Relaxed structures from a DFT study of the aqueous equilibrium [Zn(H2O)6]²⁺ + C7H3NO4²⁻ ⇌ [Zn(C7H3NO4)(H2O)3] + 3 H2O; ligand, in any protonation state: dipicolinate

They can include metastable forms and fragments. Learned potentials proposed many of the starting structures.

A dissolved species (7 C, 7 H, 1 N, 6 O and 1 Zn atoms, singlet), relaxed in B3LYP-D4 in a continuum of water:
22
pbc="F F F"
Zn -1.23 -0.883 0.38
N 0.358 0.26 -0.103
C 0.186 1.578 -0.177
C -1.241 2.027 0.128
O -1.513 3.238 0.085
O -2.059 1.085 0.412
C 1.26 2.405 -0.511
C 2.5 1.804 -0.76
C 2.645 0.414 -0.673
C 1.523 -0.342 -0.333
C 1.466 -1.86 -0.185
O 0.321 -2.334 0.133
O 2.499 -2.523 -0.375
H 1.128 3.485 -0.575
H 3.359 2.424 -1.025
H 3.603 -0.071 -0.863
O -1.791 -1.432 2.263
O -2.548 -1.687 -0.958
H -2.674 -1.142 2.546
H -1.748 -2.384 2.457
H -2.57 -2.659 -0.998
H -3.473 -1.403 -0.867

A dissolved species (7 C, 11 H, 1 N, 8 O and 1 Zn atoms, singlet), relaxed in B3LYP-D4 in a continuum of water:
28
pbc="F F F"
Zn 0.082 -0.79 1.115
N -0.307 0.527 -0.581
C 0.511 1.339 -1.272
C 1.91 1.628 -0.735
O 2.811 1.845 -1.568
O 2.054 1.643 0.53
C 0.095 1.956 -2.458
C -1.203 1.747 -2.915
C -2.053 0.925 -2.177
C -1.565 0.328 -1.014
C -2.464 -0.555 -0.156
O -1.937 -1.053 0.894
O -3.643 -0.728 -0.509
H 0.789 2.599 -2.998
H -1.553 2.227 -3.832
H -3.082 0.743 -2.485
O 0.372 -2.496 -0.225
O 0.127 1.025 2.284
O -0.046 -1.986 2.9
O 2.212 -0.921 1.286
H -0.402 -3.08 -0.275
H 1.112 -3.07 0.027
H 0.817 1.477 1.729
H 0.518 0.927 3.166
H -0.847 -2.535 2.929
H 0.691 -2.602 3.039
H 2.509 -1.128 2.187
H 2.491 0.009 1.116

A dissolved species (7 C, 9 H, 1 N, 7 O and 1 Zn atoms, singlet), relaxed in B3LYP-D4 in a continuum of water:
25
pbc="F F F"
Zn -1.228 -0.715 0.615
N 0.613 0.235 0.024
C 1.413 0.345 1.099
C 0.874 -0.194 2.417
O -0.301 -0.707 2.382
O 1.575 -0.113 3.434
C 2.682 0.922 1.027
C 3.127 1.399 -0.204
C 2.292 1.282 -1.313
C 1.03 0.692 -1.17
C 0.118 0.567 -2.395
O 0.555 1.002 -3.476
O -1.023 0.029 -2.228
H 3.296 0.989 1.924
H 4.114 1.856 -0.299
H 2.602 1.641 -2.294
O -2.866 -1.712 1.55
O -2.436 0.803 -0.109
O -1.115 -2.21 -0.808
H -1.904 -2.77 -0.897
H -3.699 -1.709 1.05
H -3.388 0.608 -0.106
H -2.139 0.751 -1.052
H -1.096 -1.616 -1.601
H -3.094 -1.373 2.431

A dissolved species with 12 outer waters (7 C, 31 H, 1 N, 18 O and 1 Zn atoms, singlet), relaxed in B3LYP-D4 in a continuum of water:
58
pbc="F F F"
Zn 0.193 -0.186 0.266
N 1.581 0.937 -0.717
C 1.321 2.227 -0.923
C -0.046 2.663 -0.422
O -0.417 3.837 -0.612
O -0.725 1.756 0.163
C 2.258 3.048 -1.552
C 3.474 2.478 -1.947
C 3.725 1.122 -1.71
C 2.731 0.369 -1.083
C 2.802 -1.111 -0.754
O 1.72 -1.627 -0.339
O 3.882 -1.73 -0.888
H 2.041 4.102 -1.725
H 4.228 3.093 -2.441
H 4.664 0.657 -2.009
O 0.541 -0.465 2.225
O -1.375 -1.294 -0.305
H -0.23 -0.27 2.828
H 0.817 -1.412 2.398
H -1.366 -2.178 0.15
H -2.284 -0.87 -0.164
O -3.109 4.109 -0.776
H -3.274 4.896 -1.317
H -2.121 4.057 -0.676
O -3.735 1.71 -2.022
H -4.589 1.813 -2.468
H -3.553 2.589 -1.61
O -0.865 -2.26 -2.89
H -1.685 -2.595 -3.282
H -1.139 -1.842 -2.043
O 0.732 -3.99 -1.342
H 0.172 -3.541 -2.013
H 1.246 -3.242 -0.96
O 3.618 -3.616 1.239
H 3.734 -3.056 0.44
H 3.64 -4.527 0.907
O -4.19 4.026 1.747
H -3.876 4.137 0.816
H -5.149 3.898 1.676
O -3.685 -0.123 0.034
H -3.49 0.478 0.793
H -3.759 0.496 -0.734
O -1.539 0.161 3.793
H -2.101 -0.608 3.973
H -2.074 0.738 3.188
O 1.184 -3.042 2.54
H 2.016 -3.249 2.055
H 0.46 -3.396 1.978
O -0.911 -3.715 0.789
H -0.372 -3.994 0
H -1.577 -4.405 0.925
O 6.362 -0.67 -0.223
H 5.481 -1.021 -0.483
H 6.76 -1.377 0.306
O -2.78 1.665 1.929
H -2.048 1.86 1.296
H -3.322 2.488 1.973

A dissolved species with 12 outer waters (7 C, 35 H, 1 N, 20 O and 1 Zn atoms, singlet), relaxed in B3LYP-D4 in a continuum of water:
64
pbc="F F F"
Zn -0.714 -0.024 -0.089
N -1.802 0.845 -1.651
C -1.169 1.651 -2.499
C 0.319 1.803 -2.225
O 1.011 2.48 -3.013
O 0.756 1.203 -1.189
C -1.86 2.274 -3.541
C -3.233 2.03 -3.661
C -3.874 1.174 -2.758
C -3.105 0.587 -1.751
C -3.615 -0.389 -0.703
O -2.732 -0.839 0.093
O -4.824 -0.701 -0.677
H -1.337 2.931 -4.236
H -3.803 2.505 -4.461
H -4.94 0.963 -2.834
O 0.017 -1.632 -1.258
O -1.008 1.609 1.21
O -0.221 -1.193 1.644
O 3.605 -0.296 1.234
H -0.485 -2.433 -0.984
H 0.974 -1.796 -1.046
H -0.202 1.946 1.671
H -1.654 1.392 1.932
H -1.059 -1.443 2.109
H 0.244 -2.05 1.449
H 3.025 -0.344 2.024
H 3.407 0.597 0.861
O -1.893 -3.443 -0.339
H -2.33 -2.606 -0.066
H -1.609 -3.852 0.493
O -2.567 -1.797 2.96
H -2.551 -2.33 3.769
H -3.396 -2.051 2.477
O 2.634 -1.986 -0.679
H 3.059 -1.721 -1.533
H 2.983 -1.355 0.002
O 1.258 2.441 2.53
H 1.177 3.109 3.227
H 1.456 1.583 2.982
O 1.188 -3.473 1.18
H 1.749 -3.689 1.94
H 1.806 -3.15 0.491
O -2.8 0.939 3.12
H -2.729 -0.046 3.166
H -2.558 1.253 4.004
O -4.88 -2.391 1.586
H -5.69 -2.213 2.087
H -4.927 -1.799 0.797
O 5.02 2.776 -1.181
H 5.739 2.217 -0.851
H 4.268 2.62 -0.559
O 2.81 2.169 0.265
H 2.093 1.845 -0.338
H 2.342 2.446 1.084
O 3.622 1.578 -3.292
H 2.712 1.931 -3.154
H 4.165 1.993 -2.583
O 3.652 -1.135 -3.066
H 3.652 -0.143 -3.132
H 4.561 -1.402 -3.267
O 1.68 -0.126 3.281
H 1.66 -0.512 4.168
H 0.927 -0.531 2.783
